According to DFT (PBE), rock-salt LaS (at 0.5 GPa) has a density of states within about 0.2 eV of the Fermi level of 0.461 states/eV per atom and a mean Fermi velocity of 8.700 10⁵ m/s.

According to SevenNet-l3i5 (machine-learned potential), Sc2AlN3 in P-3m1 has a volume of 10.5 Å³ per atom.

At the HSE06@PBE level, ordered GaSe0.5S0.5 in P-6m2 (-1.6% uniaxial strain along [1-100]) shows a calculated smallest direct gap of 1.914 eV.

According to r2SCAN+D3(BJ), AgAl in P-6m2 (+2.4% biaxial strain in the (0001) plane) has a density of states within about 0.2 eV of the Fermi level of 0.228 states/eV per atom, a mean Fermi velocity of 10.15 10⁵ m/s, an energy relative to the unstrained cell of 10.67 meV/atom and a mean in-plane stress, positive in tension of 4.474 GPa.

At the optB88-vdW level, hexagonal CsMgCl3 (-1.5% biaxial strain in the (0001) plane) shows an energy relative to the unstrained cell of 2.781 meV/atom and a mean in-plane stress, positive in tension of -0.826 GPa.

At the DFT (PBEsol) level, NbCrN2 in P-6m2 shows a net moment of 0.14 μB per atom.

At the DFT (PBE) level, a 2D sheet of CuCl shows an ionization potential of 5.61 eV.

According to DFT (PBE), LaInS3 in P3m1 has a volume of 28.0 Å³ per atom.

At the GFN1-xTB (tight binding) level, Al5P3As2 in Cm shows an elastic Debye temperature of 410.9 K.

According to DFT (r2SCAN), Li2Fe3TeO8 in P63mc (+2.25% biaxial strain in the (0001) plane) has a volume of 10.8 Å³ per atom.

At the DFT (PBE) level, MnCr2O4 in Fd-3m shows a density of 4.891 g/cm³, a mean distance to the nearest neighbour of 2.010 Å, a lattice constant a of 8.460 Å and a mean distance from the Mn site to its 4 nearest neighbours of 2.030 Å. Experiment gives MnCr2O4 (Fd-3m) a density of 4.952 g/cm³ (spinel, X-ray) and a = 8.453 Å (spinel).

At the TPSS level, C54-TiSi2 shows a density of states within about 0.2 eV of the Fermi level of 0.359 states/eV per atom.

At the PBE+D3 level, Bi4Se3Te3 in Pm (+1.5% biaxial strain in the (001) plane) (remark: doubtful: the k-points may have missed a band edge, or a crossing of bands) shows a mean electron mass of 0.14 electron masses.

According to PET-MAD-S 1.6 (machine-learned potential), RuCoNiGe6 in P3m1 (+1.8% shear strain between [1-100] and [0001]) has an energy relative to the unstrained cell of 0.523 meV/atom and a shear stress of 0.621 GPa.

According to DFT-LDA, CuMnSb in I-4m2 (+2% uniaxial strain along [110]) has a net moment of 0.00 μB per atom.

At the WC level, Be12Co in I4/mmm (-0.5% biaxial strain in the (001) plane) shows a density of states within about 0.4 eV of the Fermi level of 0.164 states/eV per atom, an energy relative to the unstrained cell of 0.510 meV/atom and a mean in-plane stress, positive in tension of -2.138 GPa.

According to vdW-DF, Nb2S2SeTe in P3m1 has a density of states within about 0.2 eV of the Fermi level of 1.096 states/eV per atom.

At the DFT (PBE) level, TiNiSi in F-43m (-0.8% uniaxial strain along [111]) (remark: doubtful) shows a static permittivity of 28.0.

According to MACE-MPA-0 (machine-learned potential), HfZr2CN2 in I4mm (+2.4% biaxial strain in the (001) plane) has an energy relative to the unstrained cell of 23.09 meV/atom and a mean in-plane stress, positive in tension of 11.91 GPa.

According to MACE-MPA-0 (machine-learned potential), ordered Ga0.5Al0.5N in P3m1 has an elastic constant C44 of 89.99 GPa, a Poisson's ratio (Hill average) of 0.242, a Vickers hardness (empirical estimate) of 15.92 GPa, a longitudinal speed of sound in a polycrystal of 8.183 km/s, a transverse speed of sound in a polycrystal of 4.776 km/s and an elastic Debye temperature of 704.8 K.

According to B3PW91, PbSnSSe in Pm (-3% biaxial strain in the (001) plane, other dimensions held) has a calculated smallest direct gap of 1.572 eV.

According to DFT-LDA, NbCo in P-6m2 has a density of states within about 0.2 eV of the Fermi level of 1.404 states/eV per atom, a mean Fermi velocity of 3.195 10⁵ m/s, a spin polarisation near the Fermi level of -1.86 % and a largest spin moment on one atom of 0.361 μB.

According to DFT (PBEsol), LiW2O4 in Fd-3m has a density of 10.19 g/cm³, a mean distance to the nearest neighbour of 1.869 Å, a lattice constant a of 8.300 Å and a mean distance from the W site to its 6 nearest neighbours of 2.083 Å.

At the HSE06@PBE level, GaBO2S in Ima2 (+2.4% shear strain between [010] and [001]) shows a calculated smallest direct gap of 3.397 eV.